Calculations on FeSi-type PtGa with r²SCAN, from the optical spectrum yield a Drude plasma energy ħω_p of 3.30 eV.

Calculations on monoclinic O4 P1 Sb1 (No. 11) with r²SCAN+rVV10 yield a low-frequency dielectric constant of 16.3.

Calculations on MgPd2Zn (I4/mmm) with r2SCAN meta-GGA yield a mass per unit volume of 8.56 g/cm3, an energy relative to the most stable decomposition products of -6 meV atom⁻¹, a cohesive energy of 3.51 eV/atom and a D(E$_{F}$) of 0.21 per eV per atom.

With HSE06+D3, we obtain for K2CaGe2Te2O12 (R-3) a computed energy gap of 5.29 eV.

Calculations on trigonal Al1 As1 O6 Sn1 (No. 149) with r2SCAN meta-GGA yield an E$_{f}$ of -2.06 eV/atom.

With HSE06 hybrid DFT, we obtain for tetragonal Ge1 Li2 Mg1 Se4 (No. 82) a computed direct band gap of 3.17 eV.

With DFT (PBEsol), we obtain for rhombohedral Cu3 Na3 P2 (No. 166) an E$_{f}$ of -0.30 eV/atom.

Calculations on cubic Cu1 Sb1 Zn1 (No. 216) with r2SCAN meta-GGA yield a r2SCAN logarithmically averaged phonon energy ħω_log of 9.3 meV, an intrinsic London penetration depth calculated with r²SCAN of 40 nm, a coherence length ξ of the defect-free superconductor calculated with the r2SCAN functional of 3473 nm and a r2SCAN-calculated λ × mean-squared phonon energy of 63 meV².